Computed values

WPd8 (space group I4/mmm) | PET-OMat-S (machine-learned potential) | cell volume per atom 15.2 Å³ per atom
BaNpP2O8 (space group C2/c, monoclinic), neutral missing oxygen atom (site 4 of 4), 48-atom cell | HISS | computed max. energy gap near E_F 3.606 eV | computed HOMO-LUMO gap 3.606 eV | total spin moment m_s of the cell 12 Bohr magnetons | largest local spin magnetic moment μ_spin 2.664 Bohr magnetons